First-principles data

Task: estimate the transition-state theory on r²SCAN+rVV10 result for the etch step (*O)2(*S)SiF + HF(g) + HF(g) → (*O)(*S)SiF2 + *OH + HF(g) (HF breaking the Si-O back bond, with a second HF as the proton's relay; S in place of one of the site's O neighbours) on hydroxylated (101) surface of α-cristobalite SiO$_{2}$ with 4.9 single silanol groups nm⁻² (cell area 1.63 nm²) (remark: this method missed its lab check on barriers; a higher saddle may lie on the way).
Answer: base-10 logarithm of the forward rate constant in s⁻¹ at 25 °C, with the adsorbed state as the initial state -14.4, base-10 logarithm of the forward rate constant in s⁻¹ at 250 °C, with the adsorbed state as the initial state -3.2 and base-10 logarithm of the forward rate constant in s⁻¹ at 600 °C, with the adsorbed state as the initial state 2.7

Task: estimate the LAK on r²SCAN geometries result for an H atom (neighbours Zn at 1.64 Å (which has 4 O), Ga at 1.96 Å (4 O); nearest O at 2.56 and 2.69 Å) at interstitial H (charge -1; as H on metal; nearest metals Zn at 1.6 Å, Ga at 2.0 Å, Zn at 3.0 Å, Zn at 3.1 Å and In at 3.2 Å) in a-InGaZnO$_{4}$ at a low density of 5.53 g/cm³ (remark: such values missed their lab check, which had only other elements; a learned potential made the glass; usually not the lowest form at this charge).
Answer: ²H C_Q 0.071 MHz and η (EFG) 0.07

Task: estimate the RPBE//rev-vdW-DF2 result for C$_{2}$H$_{6}$ adsorbed on O-precovered Ru(0001) with 11.8 O atoms per nm² (A = 1.02 nm²) (remark: the same calculation in rev-vdW-DF2 missed its lab check on clean surfaces).
Answer: E$_{ads}$ (negative if bound) 0.15 eV and change in E$_{ads}$ with respect to the pristine surface (positive = less strongly bound) -0.11 eV

Task: estimate the harmonic transition-state theory on optB88-vdW//rev-vdW-DF2 result for surface dissociation of adsorbed B2 to 2 adsorbed B atoms on the silicon-terminated (111) facet of NiSi$_{2}$ (remark: the same calculation in rev-vdW-DF2 missed its lab check on barriers).
Answer: log₁₀ of the forward rate constant k$_{f}$ (s⁻¹) at 200 °C -4.5, log₁₀ of the forward rate constant k$_{f}$ (s⁻¹) at 300 °C -1.4, log₁₀ of the forward rate constant k$_{f}$ (s⁻¹) at 400 °C 0.7 and log10 k$_{b}$ (s⁻¹ per site, unit coverages) at 300 °C 7.7

Task: estimate the r2SCAN meta-GGA result for diffusion of interstitial copper in Ta$_{2}$AlC (tantalum aluminum carbide) in P6$_{3}$/mmc.
Answer: m_Cu at the TS 0.0 Bohr magnetons, transition-state relaxation volume 9.4 Å³, closest Cu-Al contact in the saddle-point configuration 2.21 Å and closest Cu-Ta contact in the saddle-point configuration 2.54 Å

Task: estimate the DD-PBE0 on r²SCAN+rVV10 geometries result for perovskite SrTiO$_{3}$:Ba (3 Ba_Sr per 4 f.u.) (lowest arrangement found, (110) film at +2% biaxial strain, space group Pm) (remark: not checked against measurements; for one orientation of the dopants).
Answer: calculated VBM–CBM gap 3.96 eV

Task: estimate the PBEsol ΔSCF on r²SCAN+rVV10 geometries result for a C atom (bonded to 3 H and N; C-N 1.46 Å) of intact adsorbed Mo(NMe2)4 on OH-terminated amorphous Al$_{2}$O$_{3}$ (7.2 OH nm⁻²) (adsorbed at an areal density of 0.90/nm²) (remark: its lab check passed, but had no case like this; one small patch, and a learned potential made the glass; the surface is metastable, as it has a lower form; at best metastable, as a reacted form is lower).
Answer: BE(C 1s) relative to E$_{vac}$ of the surface prior to adsorption (single-line experimental calibration) 290.02 eV

Q: What does r²SCAN-D4//PBE0-D3(BJ) give for the gas-phase reaction Hf(iBu)Cl3 → HfHCl3 + Me2C=CH2 (remark: not checked against measurements)?
A: The enthalpy of reaction at 298 K is 124.4 kJ/mol.

Task: estimate the detailed balance with unit sticking on RPBE//rev-vdW-DF2 result for CO* on tetragonal MoSi$_{2}$(110) (Mo/Si termination) (remark: the same calculation in rev-vdW-DF2 missed its lab check on binding energies).
Answer: log10(k$_{des}$/s⁻¹) at 200 °C -1.0, log10(k$_{des}$/s⁻¹) at 300 °C 1.9 and log10(k$_{des}$/s⁻¹) at 400 °C 3.8

Q: What does r²SCAN molecular dynamics give for one impact of a neutral 15 eV Ar atom on pristine tungsten (110) surface (incidence along the surface normal, impact parameter 0.87 Å with respect to first-layer W and 0.84 Å with respect to W at 2.1 Å depth, surface temperature 0 K, depth counted downward from the top host atom) (remark: one trajectory, not a mean)?
A: The nearest-neighbor distance of the projectile at t = 47.9 fs is 2.16 Å, the nearest-neighbor distance of the projectile at t = 59.5 fs is 2.31 Å, the nearest-neighbor distance of the projectile at t = 80 fs is 2.97 Å, the nearest-neighbor distance of the projectile at t = 89.8 fs is 3.44 Å, the nearest-neighbor distance of the projectile at t = 99.5 fs is 3.82 Å and the nearest-neighbor distance of the projectile at t = 118.8 fs is 4.52 Å.

Task: estimate the ωB97X-D3(BJ) result for gaseous SiMeF3⁺ (doublet, cation of: trifluoro(methyl)silane).
Answer: zero-point vibrational energy (ZPVE) 1.174 eV, lowest harmonic vibrational frequency 110 cm^-1 and max. harmonic vib. freq. 3207 cm^-1

Q: What does LAK on r²SCAN geometries give for a Zn atom (bonded to 5 O at 1.97 to 2.28 Å) in amorphous In-Ga-Zn oxide (In:Ga:Zn = 1:2:1) (defect-free, quenched sample 2) (remark: such values missed their lab check; a learned potential made the glass)?
A: The ⁶⁷Zn NMR quadrupolar coupling parameter C_Q is 23.0 MHz.

Q: What does HISS give for O interstitial in amorphous In-Zn-O (In:Zn = 2:1) (at a site where it rests at charge 0 as a peroxide ion, with O bonded to Zn at 1.96 Å, In at 2.20 Å, In at 2.56 Å, and O bonded to Zn at 2.03 Å, In at 2.23 Å) (remark: a learned potential made the glass; not checked against measurements, and a related check on crystals missed; a single hole may be bound too weakly; one site in one model)?
A: The E$_{CBM}$ - E(0/−) is 0.68 eV, the E$_{CBM}$ - E(−/2−) is 1.02 eV, the E(0/−) - E$_{VBM}$ is 2.01 eV and the E(−/2−) - E$_{VBM}$ is 1.67 eV.

Q: What does RPBE//rev-vdW-DF2 give for BN(CH3)2 adsorbed on Mo(321) (remark: the same calculation in rev-vdW-DF2 missed its lab check)?
A: The ΔE$_{form}$ (ref. BH$_{3}$(g), NH$_{3}$(g), CH$_{4}$(g), H$_{2}$(g)) is -0.01 eV.

Q: What does ωB97X-D3(BJ) give for gaseous CF3CH2OCF2CHF2⁺ (doublet, cation of: 1,1,2,2-tetrafluoroethyl 2,2,2-trifluoroethyl ether)?
A: The shortest C–F bond length is 1.288 Å, the maximum C–F bond length is 1.358 Å, the shortest carbon–carbon bond length is 1.529 Å, the bond length r$_{max}$(C–C) is 2.090 Å, the shortest C–H bond length is 1.097 Å and the maximum C–H bond length is 1.104 Å.

Task: estimate the HSE06 on r²SCAN geometries (VASP) result for Mg on Ga's site at the antiphase boundary on (110) in GaAs in F-43m (after sliding sideways from the ideal structure, charge -1) (remark: not checked against measurements; the reference site may not be converged).
Answer: ΔE$_{seg}$ (site adjacent to the fault plane, nearest position, negative = segregation favored) 0.619 eV and ΔE$_{seg}$ (most favorable site near the fault, negative = segregation favored) -0.099 eV

Q: What does PBEsol ΔSCF on r²SCAN+rVV10 geometries give for a surface Si atom (bonded to H and 2 Si, and to C of the adsorbate; 0.1 Å above the adsorbate-free surface's top heavy atom) beside reacted COS (inserted into a surface Si-Si bond) on Si(100)-(2×1), with one H on each dimer atom (coverage 0.85 per nm²) (remark: its lab check passed, but had no case like this; other products may be lower)?
A: The BE(Si 2p3/2) relative to E$_{vac}$ of the surface prior to adsorption (single-line experimental calibration) is 104.39 eV and the Si 2p3/2 chemical shift referenced to the substrate's own Si 2p3/2 line is 0.40 eV.

Q: What does r2SCAN meta-GGA give for a vacant Si site near the SiO$_{2}$/Si(001) interface (structural model 3) (3.4 angstroms inside the silicon from interface 1) (remark: one site in one model; shallow levels aren't counted; a nearby site is lower; a lower state of another sort isn't counted; includes a wider rearrangement of the stack)?
A: The stable charge state at the Si VBM is 0.00 e and the defect charge state with the Fermi level at the Si conduction band edge is -1 e.

Q: What does B2GP-PLYP-D3(BJ)//ωB97X-D3(BJ) give for the gas-phase ion-pair formation e⁻ + GaMe2(NEtMe) → GaMe2⁻ + NEtMe⁺ (rearranged) + e⁻ (remark: not checked against measurements)?
A: The 0 K thermochemical limit for the reaction is 7.70 eV.

Q: What does RPBE//r²SCAN+rVV10 give for the reaction AlCH3(g) → AlCH3* (adsorption of a growth species) on clean GaN(000-1)-2×2 with Ga adatoms (1.05 nm² cell) (remark: not checked against measurements; a bond of the slab itself opens)?
A: The adsorption energy E$_{ad}$ (more negative means stronger binding) is -4.52 eV.

Q: What does r2SCAN meta-GGA give for substitutional copper on the hafnium site in monoclinic HfO$_{2}$ (lowest formation energy configuration for each q) (remark: the spin is unsure; the supercell may bias an open shell's anisotropy; not checked against measurements)?
A: The formation energy shift per percent of tensile biaxial (001) strain, q = -1, at E$_{F}$ = E$_{V}$ is 68 meV/% and the first derivative of the defect formation energy with respect to tensile strain, [100] uniaxial stress, q = -1, Fermi level pinned at the top of the valence band is -31 meV/%.

Q: What does r²SCAN+rVV10//rev-vdW-DF2 give for Al(C$_{2}$H$_{5}$)$_{2}$(acac) on NiAl(110) terminated by both Al and Ni (acac: acetylacetonate) (remark: the same calculation in rev-vdW-DF2 missed its lab check)?
A: The E$_{ads}$ (negative if bound) is -1.34 eV and the formation energy relative to Al(s), CH$_{4}$(g), H$_{2}$O(g) and H$_{2}$(g) is 5.80 eV.

Task: estimate the ωB97M(2)//PBE0-D3(BJ) result for the gas-phase reaction RuCp(allyl)(CO) → Ru(allyl)(CO) + Cp (remark: not checked against measurements; far from the other functionals).
Answer: bond dissociation enthalpy at 298 K 480.4 kJ/mol

Q: What does rev-vdW-DF2 give for cyclo[C(CH2)CHCHCHCH] adsorbed on Rh(211)?
A: The closest C(ads)–Rh(surf) contact is 2.10 Å and the maximum C–C bond distance in the adsorbate is 1.48 Å.

Task: estimate the LAK on r²SCAN geometries result for an O atom (neighbours Zn at 1.92 Å (which has 4 O), Zn at 1.92 Å (4 O), In at 2.13 Å (6 O); 2.59 Å from the defect) with the most spin in its sphere at interstitial H (charge 0; as H on metal; nearest metals Zn at 1.7 Å, Zn at 1.8 Å, Zn at 3.0 Å, In at 3.6 Å and In at 3.7 Å) in amorphous phase of In-Ga-Zn-O with 3:1:2 cation stoichiometry (remark: a learned potential made the glass; the structure isn't a minimum in HSE06; this form is never the stable one in HSE06).
Answer: local s spin magnetization inside the PAW sphere 0.005 electrons and p-electron spin moment of the atom within its PAW sphere 0.176 electrons

Task: estimate the DD-RSH-CAM result for substitutional indium on the boron site in Al$_{7}$BN$_{8}$ in Cm (ordered phase of the alloy).
Answer: highest thermodynamically stable charge state 0.00 e

Q: What does r2SCAN meta-GGA give for substitutional ruthenium on an molybdenum site in a-MoN (averaged over sites) (remark: not checked against measurements; a learned potential made the glass; sites were chosen for an easy hop of the host's atom)?
A: The E$_{m}$ into a neighbouring V_Mo is 1.13 eV.

Q: What does r2SCAN meta-GGA give for O at the Rh(111)/β-Si$_{3}$N$_{4}$(0001) coincidence interface (Γ = 1/1.56 atoms/nm², 25:3 interface supercell, twisted by 30°, Si$_{3}$N$_{4}$ lattice strained 2% and 2%) (remark: this method missed its lab check; an idealized interface, with no sites tried inside the Si3N4; the host has moments that may be an artifact; includes a transfer of charge that parted faces wouldn't have)?
A: The solute-induced change in the work of separation per solute atom in the Rice-Wang model, solute on the Si$_{3}$N$_{4}$ side after fracture (negative = embrittling) is 0.75 eV and the change in ideal work of separation per unit area on solute segregation, solute remaining on the Si$_{3}$N$_{4}$ surface is 0.08 J/m2.

Q: What does PBEsol ΔSCF on r²SCAN+rVV10 geometries give for a C atom (bonded to O and Co, and to 2 Ru and Al of the surface; one of 2 alike) of intact adsorbed Co(CO)3(NO) on clean RuAl(110) (adsorbed at an areal density of 1.00/nm²) (remark: its lab check passed, but had no case like this; at best metastable, as a reacted form is lower)?
A: The C 1s core-level binding energy relative to E$_{F}$ (calibrated against one experimental peak) is 285.53 eV.

Q: What does RPBE//rev-vdW-DF2 give for the reaction Co(tmeda)Cl* → Co(tmeda)* + Cl* on Si-terminated CoSi2(111) (tmeda: tetramethylethylenediamine) (remark: no saddle was found on the path)?
A: The barrier along the proposed path, relative to the adsorbed reactant is 0.16 eV.

Task: estimate the r2SCAN meta-GGA result for Ge on Si's site next to interstitial H in 4H-SiC in P63mc (4H polytype, charge +1, on the Si site with 4 C at 1.89 to 1.90 Å).
Answer: Bader effective charge of an individual C atom at a distance of 0.5 Å from the defect center -2.15 e, Bader effective charge of an individual Si atom at a distance of 2.1 Å from the defect center 2.76 e, avg. Bader charge (2 Si sites, 2.2 Å from defect center) 2.77 e, avg. Bader charge (2 C sites, 2.8 Å from defect center) -2.44 e, Bader effective charge of an individual C atom at a distance of 2.9 Å from the defect center -2.43 e and Bader effective charge of an individual C atom at a distance of 3.3 Å from the defect center -2.75 e

Task: estimate the r2SCAN meta-GGA result for Br bound to a monovacancy in Ir in Fm$\bar{3}$m (remark: not checked against measurements; the small cell strains the interstitial, raising its energy).
Answer: log10 of the vacancy concentration per host atom required to trap 50% of the Br at 100 °C -107.7, log10 of the vacancy concentration per host atom required to trap 50% of the Br at 400 °C -60.6 and log10 of the vacancy concentration per host atom required to trap 50% of the Br at 800 °C -38.8